Computed values

Formula & Symmetry & Theory & Result \\
\hline
rhombohedral Sb$_{2}$AsTe & R$\bar{3}$m & r²SCAN+rVV10 & partial DOS of Sb 5s states at E$_{F}$ per eV and Sb atom 0.024; partial DOS of Sb 5p states at E$_{F}$ per eV and Sb atom 0.88; partial DOS of As 4s states at E$_{F}$ per eV and As atom 0.13; partial DOS of As 4p states at E$_{F}$ per eV and As atom 0.19; partial DOS of Te 5s states at E$_{F}$ per eV and Te atom 0.072; partial DOS of Te 5p states at E$_{F}$ per eV and Te atom 0.22 \\
FeIr5 & Amm2 & r²SCAN & partial DOS of Fe 3d states at E$_{F}$ per eV and Fe atom 0.64; partial DOS of Ir 5d states at E$_{F}$ per eV and Ir atom 0.91 \\
monoclinic Ag$_{5}$Si$_{2}$Te$_{7}$ & C2 & r²SCAN+rVV10 & partial DOS of Ag 4d states at E$_{F}$ per eV and Ag atom 0.21; partial DOS of Si 3p states at E$_{F}$ per eV and Si atom 0.037; partial DOS of Te 5s states at E$_{F}$ per eV and Te atom 0.004; partial DOS of Te 5p states at E$_{F}$ per eV and Te atom 0.69 \\
CaLa2HfAs4 & P2/m & r²SCAN+rVV10 & partial DOS of Ca 3d states at E$_{F}$ per eV and Ca atom 0.037; partial DOS of La 5d states at E$_{F}$ per eV and La atom 0.12; partial DOS of La 4f states at E$_{F}$ per eV and La atom 0.032; partial DOS of Hf 5d states at E$_{F}$ per eV and Hf atom 0.16; partial DOS of As 4s states at E$_{F}$ per eV and As atom 0.001; partial DOS of As 4p states at E$_{F}$ per eV and As atom 0.11 \\
monoclinic AcCrOSe$_{2}$ & C2/m & r²SCAN & partial DOS of Cr 3d states at E$_{F}$ per eV and Cr atom 0.21; partial DOS of Ac 6d states at E$_{F}$ per eV and Ac atom 0.013; partial DOS of Ac 5f states at E$_{F}$ per eV and Ac atom 0.007; partial DOS of O 2p states at E$_{F}$ per eV and O atom 0.002; partial DOS of Se 4p states at E$_{F}$ per eV and Se atom 0.072 \\
orthorhombic BaPtSi$_{2}$ & Cmcm & r²SCAN & partial DOS of Ba 5d states at E$_{F}$ per eV and Ba atom 0.53; partial DOS of Pt 5d states at E$_{F}$ per eV and Pt atom 0.30; partial DOS of Si 3p states at E$_{F}$ per eV and Si atom 0.46 \\
tetragonal BaAuGa$_{2}$Ge & I$\bar{4}$m2 & r²SCAN & partial DOS of Ba 5d states at E$_{F}$ per eV and Ba atom 0.45; partial DOS of Au 5d states at E$_{F}$ per eV and Au atom 0.080; partial DOS of Ga 4s states at E$_{F}$ per eV and Ga atom 0.036; partial DOS of Ga 4p states at E$_{F}$ per eV and Ga atom 0.34; partial DOS of Ge 4s states at E$_{F}$ per eV and Ge atom 0.037; partial DOS of Ge 4p states at E$_{F}$ per eV and Ge atom 0.22 \\
monoclinic Y$_{4}$BiTe$_{2}$Se & P2/m & r²SCAN+rVV10 & partial DOS of Y 4d states at E$_{F}$ per eV and Y atom 0.72; partial DOS of Bi 6s states at E$_{F}$ per eV and Bi atom 0.006; partial DOS of Bi 6p states at E$_{F}$ per eV and Bi atom 0.088; partial DOS of Te 5s states at E$_{F}$ per eV and Te atom 0.005; partial DOS of Te 5p states at E$_{F}$ per eV and Te atom 0.078; partial DOS of Se 4p states at E$_{F}$ per eV and Se atom 0.040 \\
VMoCrMn & F-43m & r²SCAN & partial DOS of V 3d states at E$_{F}$ per eV and V atom 0.68; partial DOS of Mo 4d states at E$_{F}$ per eV and Mo atom 0.60; partial DOS of Cr 3d states at E$_{F}$ per eV and Cr atom 0.37; partial DOS of Mn 3d states at E$_{F}$ per eV and Mn atom 0.68 \\
orthorhombic Sc$_{2}$TiIn & Cmcm & r²SCAN & partial DOS of Sc 3d states at E$_{F}$ per eV and Sc atom 0.53; partial DOS of Ti 3d states at E$_{F}$ per eV and Ti atom 0.75; partial DOS of In 5s states at E$_{F}$ per eV and In atom 0.007; partial DOS of In 5p states at E$_{F}$ per eV and In atom 0.23 \\
BaSrRh2N2 & P-4m2 & r²SCAN & partial DOS of Ba 5d states at E$_{F}$ per eV and Ba atom 0.18; partial DOS of Sr 4d states at E$_{F}$ per eV and Sr atom 0.16; partial DOS of Rh 4d states at E$_{F}$ per eV and Rh atom 0.55; partial DOS of N 2p states at E$_{F}$ per eV and N atom 0.28 \\
orthorhombic NaLi$_{3}$Ge$_{2}$ & Pnma & r²SCAN & partial DOS of Ge 4s states at E$_{F}$ per eV and Ge atom 0.013; partial DOS of Ge 4p states at E$_{F}$ per eV and Ge atom 0.41 \\
trigonal Ti$_{2}$MnCo$_{3}$ & P$\bar{3}$m1 & r²SCAN & partial DOS of Ti 3d states at E$_{F}$ per eV and Ti atom 0.42; partial DOS of Mn 3d states at E$_{F}$ per eV and Mn atom 0.19; partial DOS of Co 3d states at E$_{F}$ per eV and Co atom 0.11 \\
monoclinic Ag$_{3}$NiBr$_{8}$ & C2/m & r²SCAN+U+rVV10 & partial DOS of Ag 4d states at E$_{F}$ per eV and Ag atom 0.51; partial DOS of Ni 3d states at E$_{F}$ per eV and Ni atom 0.019; partial DOS of Br 4p states at E$_{F}$ per eV and Br atom 0.51 \\
tetragonal Ta$_{3}$Fe & P4/mmm & r²SCAN & partial DOS of Ta 5d states at E$_{F}$ per eV and Ta atom 0.51; partial DOS of Fe 3d states at E$_{F}$ per eV and Fe atom 0.38 \\
tetragonal YNiRh$_{2}$B & P4/mmm & r²SCAN & partial DOS of Y 4d states at E$_{F}$ per eV and Y atom 0.013; partial DOS of Ni 3d states at E$_{F}$ per eV and Ni atom 0.049; partial DOS of Rh 4d states at E$_{F}$ per eV and Rh atom 0.046; partial DOS of B 2p states at E$_{F}$ per eV and B atom 0.048 \\